Calculated properties

We ran PBE on hafnium zinc silicide (Hf4ZnSi) (space group #97) (+2% [110] uniaxial strain) and found that its volume is 19.3 Å3/atom. When ordered AgSbS1.5Te1.5 (space group #8) is calculated with PBEsol, the volume is 27.5 Å3/atom. We ran PBE on ordered Zn0.875Cd0.125S (space group #156) and found that its volume is 20.9 Å3/atom. When In4Te2SeS (space group P3m1) (-3% biaxial strain in the (0001) plane) is calculated with PBE+D3(BJ), the volume is 30.3 Å3/atom.